DFT results

Q: What does r2SCAN with HSE06 band edges give for an yttrium vacancy (V_Y) in YSO (No. 14) (4e Wyckoff site, (x, y, z) = (0.03, 0.13, 0.23))?
A: The 0–0 transition energy for electron capture starting from charge state -2 is 4.35 eV, the reorganisation energy λ for electron capture by a centre of charge -2 is 1.49 eV, the average phonon energy ⟨ħω⟩ for electron trapping at a defect of charge -2 is 46 meV, the Huang–Rhys factor S (lower bound, electron capture, q = -2) is 32.5, the classical CC-diagram barrier to nonradiative electron trapping by a defect of charge -2 is 1.38 eV and the PL peak position for radiative electron capture by the -2 charge state is 2.87 eV.

Q: What does DFT (r2SCAN) give for the (10-17) surface of ilmenite-type ZnTiO3 (R-3) (ending in O over Zn, O and Ti2O2)?
A: The isotropic surface stress f (tensile positive) is 0.9 N/m.